Simulation summary

* a-InGaZnO$_{4}$ obtained at a quenching rate of 3 K ps⁻¹, In atom (with a share of the trapped electrons; neighbours O at 2.09, 2.13, 2.16, 2.23 and 2.38 Å; nearest metal In at 2.88 Å; 2.01 Å from the defect) at an O vacancy (charge 0; the missing O was bonded to 3 In; nearest metals In at 1.9 Å, In at 2.0 Å, In at 2.1 Å, Zn at 2.9 Å and Ga at 3.4 Å): LAK on r2SCAN geometries (remark: such values missed their lab check, which had only other elements; a learned potential made the glass) nuclear quadrupole interaction constant C_Q(¹¹⁵In) -124 MHz, electric field gradient asymmetry parameter 0.57
* amorphous 2:1:2 indium-gallium-zinc oxide, In atom (bonded to 6 O and 1 H; to 6 O without the defect; 1.94 Å from the defect) at interstitial H (charge -1; as H on metal; nearest metals Ga at 1.7 Å, In at 1.9 Å, In at 3.0 Å, Ga at 3.0 Å and In at 3.2 Å): HSE06 on r2SCAN geometries (remark: such values missed their lab check, which had only other elements; a learned potential made the glass; usually not the lowest form at this charge) nuclear quadrupole interaction constant C_Q(¹¹⁵In) 146 MHz
* amorphous In-Zn oxide (In:Zn = 1:1), In atom (bonded to 6 O; to 5 O without the defect; 2.78 Å from the defect) at an O vacancy holding two H (charge +2; as one H on metal and a hydroxyl; the missing O was bonded to 4 In; nearest metals In at 2.0 Å, In at 2.1 Å, In at 2.4 Å, In at 2.6 Å and In at 3.5 Å): HSE06 on r2SCAN geometries (remark: such values missed their lab check, which had only other elements; a learned potential made the glass) nuclear quadrupole interaction constant C_Q(¹¹⁵In) 304 MHz
* amorphous 5:1:3 indium-gallium-zinc oxide, In atom (bonded to 6 O; 2.55 Å from the defect) at interstitial H (charge -1; as a hydroxyl; nearest metals Ga at 2.4 Å, Ga at 2.5 Å, In at 2.6 Å, Zn at 3.0 Å and In at 3.1 Å): HSE06 on r2SCAN geometries (remark: such values missed their lab check, which had only other elements; a learned potential made the glass; it may ionize in a larger cell; metals trap two of the electrons, and in HSE06 such forms are almost never as stable as charge +1; includes a lasting rearrangement of the glass) nuclear quadrupole interaction constant C_Q(¹¹⁵In) -114 MHz
* amorphous 4:2:3 indium-gallium-zinc oxide, In atom (bonded to 6 O; to 5 O without the defect; 3.79 Å from the defect) at an O vacancy (charge 0; the missing O was bonded to 1 In, 1 Ga and 1 Zn; nearest metals Ga at 1.5 Å, In at 1.7 Å, Zn at 2.3 Å, In at 3.2 Å and Zn at 3.4 Å): LAK on r2SCAN geometries (remark: such values missed their lab check, which had only other elements; a learned potential made the glass) nuclear quadrupole interaction constant C_Q(¹¹⁵In) 185 MHz
* amorphous In-Ga-O with In:Ga = 1:1, In atom (with a share of the trapped electrons; neighbours O at 2.10, 2.16, 2.21 and 2.26 Å; nearest metal Ga at 2.53 Å; 4.94 Å from the defect) at interstitial H (charge -1; as a hydroxyl; nearest metals Ga at 2.6 Å, In at 2.6 Å, In at 2.6 Å, In at 2.7 Å and In at 3.2 Å): DFT-r2SCAN (remark: such values missed their lab check, which had only other elements; a learned potential made the glass; it may ionize in a larger cell; metals trap two of the electrons, and in HSE06 such forms are almost never as stable as charge +1) nuclear quadrupole interaction constant C_Q(¹¹⁵In) -375 MHz, electric field gradient asymmetry parameter 0.57
* amorphous In2O3, In atom (bonded to 6 O; to 5 O without the defect; 3.91 Å from the defect) at interstitial H (charge -1; as a hydroxyl; nearest metals In at 2.2 Å, In at 2.4 Å, In at 2.5 Å, In at 3.0 Å and In at 3.4 Å): HSE06 on r2SCAN geometries (remark: such values missed their lab check, which had only other elements; a learned potential made the glass; it may ionize in a larger cell; metals trap two of the electrons, and in HSE06 such forms are almost never as stable as charge +1) nuclear quadrupole interaction constant C_Q(¹¹⁵In) 321 MHz
* amorphous 2:2:1 indium-gallium-zinc oxide, In atom (bonded to 5 O; to 6 O without the defect; 3.43 Å from the defect) at interstitial H (charge -1; as H on metal; nearest metals In at 1.9 Å, In at 2.0 Å, In at 2.8 Å, In at 3.1 Å and In at 3.4 Å): HSE06 on r2SCAN geometries (remark: such values missed their lab check, which had only other elements; a learned potential made the glass; usually not the lowest form at this charge; the sign means little, as η is near 1) nuclear quadrupole interaction constant C_Q(¹¹⁵In) -267 MHz
* amorphous 4:1:1 indium-gallium-zinc oxide, In atom (bonded to 5 O at 2.06 to 2.19 Å) (the higher in coupling of 2 such), defect-free, melt-quenched sample 1: r2SCAN with semicore states (remark: such values missed their lab check, which had only other elements; a learned potential made the glass) nuclear quadrupole interaction constant C_Q(¹¹⁵In) 250 MHz
* amorphous 10:1:1 indium-gallium-zinc oxide, In atom (bonded to 5 O at 2.07 to 2.28 Å), defect-free, melt-quenched sample 2: DFT-r2SCAN (remark: such values missed their lab check, which had only other elements; a learned potential made the glass) nuclear quadrupole interaction constant C_Q(¹¹⁵In) 132 MHz, electric field gradient asymmetry parameter 0.68
* amorphous 1:1:2 indium-gallium-zinc oxide, In atom (neighbours O at 2.05, 2.07, 2.17, 2.20 and 2.22 Å; nearest metal Zn at 2.92 Å; 2.39 Å from the defect) at an O vacancy (charge +2; the missing O was bonded to 1 In and 3 Zn; nearest metals Zn at 2.0 Å, Zn at 2.0 Å, Zn at 2.3 Å, In at 2.4 Å and In at 3.3 Å): DFT-r2SCAN (remark: such values missed their lab check, which had only other elements; a learned potential made the glass; includes a lasting rearrangement of the glass) nuclear quadrupole interaction constant C_Q(¹¹⁵In) 344 MHz, electric field gradient asymmetry parameter 0.76
* amorphous In-Ga-Zn oxide (In:Ga:Zn = 3:1:2), In atom (bonded to 6 O at 2.13 to 2.27 Å), defect-free, quenched sample 2: DFT-r2SCAN (remark: such values missed their lab check, which had only other elements; a learned potential made the glass) nuclear quadrupole interaction constant C_Q(¹¹⁵In) -141 MHz, electric field gradient asymmetry parameter 0.23
* amorphous 1:4:1 indium-gallium-zinc oxide, In atom (bonded to 6 O at 2.10 to 2.34 Å), defect-free, melt-quenched sample 1: HSE06 on r2SCAN geometries (remark: such values missed their lab check, which had only other elements; a learned potential made the glass) nuclear quadrupole interaction constant C_Q(¹¹⁵In) -208 MHz
* amorphous 3:1:1 indium-gallium-zinc oxide, In atom (bonded to 5 O; to 6 O without the defect; 2.01 Å from the defect) at an O vacancy (charge 0; the missing O was bonded to 3 In; nearest metals In at 1.9 Å, In at 1.9 Å, In at 2.0 Å, Ga at 3.5 Å and In at 3.8 Å): LAK on r2SCAN geometries (remark: such values missed their lab check, which had only other elements; a learned potential made the glass; the sign means little, as η is near 1) nuclear quadrupole interaction constant C_Q(¹¹⁵In) 135 MHz
* amorphous In-Zn-O with In:Zn = 5:1, In atom (bonded to 5 O; to 6 O without the defect; 2.62 Å from the defect) at an O vacancy holding two H (charge 0; as two H on metals; the missing O was bonded to 4 In and 1 Zn; nearest metals Zn at 1.7 Å, In at 2.4 Å, In at 2.6 Å, In at 2.7 Å and In at 2.7 Å): HSE06 on r2SCAN geometries (remark: such values missed their lab check, which had only other elements; a learned potential made the glass) nuclear quadrupole interaction constant C_Q(¹¹⁵In) -175 MHz
* amorphous 2:1:1 indium-gallium-zinc oxide, In atom (bonded to 5 O; 2.59 Å from the defect) at interstitial H (charge +1; as a hydroxyl; nearest metals Ga at 2.5 Å, In at 2.6 Å, In at 2.6 Å, Zn at 2.8 Å and In at 2.9 Å): LAK on r2SCAN geometries (remark: such values missed their lab check, which had only other elements; a learned potential made the glass) nuclear quadrupole interaction constant C_Q(¹¹⁵In) 142 MHz
* amorphous In-Ga-O with In:Ga = 3:1, In atom (bonded to 4 O; to 5 O without the defect; 3.57 Å from the defect) at an O vacancy holding one H (charge -1; as H on metal; the missing O was bonded to 3 In and 1 Ga; nearest metals In at 2.0 Å, Ga at 2.1 Å, In at 2.5 Å, In at 3.3 Å and In at 3.6 Å): HSE06 on r2SCAN geometries (remark: such values missed their lab check, which had only other elements; a learned potential made the glass; it may ionize in a larger cell; metals trap two of the electrons, and in HSE06 such forms are almost never as stable as charge +1; includes a lasting rearrangement of the glass) nuclear quadrupole interaction constant C_Q(¹¹⁵In) -298 MHz
* amorphous 1:2:1 indium-gallium-zinc oxide, In atom (bonded to 5 O; to 6 O without the defect; 2.52 Å from the defect) at an O vacancy (charge +2; the missing O was bonded to 1 In, 2 Ga and 1 Zn; nearest metals Ga at 2.4 Å, Zn at 2.5 Å, In at 2.5 Å, Ga at 2.8 Å and Ga at 3.6 Å): HSE06 on r2SCAN geometries (remark: such values missed their lab check, which had only other elements; a learned potential made the glass) nuclear quadrupole interaction constant C_Q(¹¹⁵In) 284 MHz
* amorphous 5:1:6 indium-gallium-zinc oxide, In atom (bonded to 5 O; 3.25 Å from the defect) at an O vacancy holding one H (charge +1; as H on metal; the missing O was bonded to 2 In and 2 Zn; nearest metals Zn at 1.9 Å, In at 2.0 Å, In at 2.2 Å, Zn at 2.4 Å and Zn at 3.0 Å): LAK on r2SCAN geometries (remark: such values missed their lab check, which had only other elements; a learned potential made the glass) nuclear quadrupole interaction constant C_Q(¹¹⁵In) -146 MHz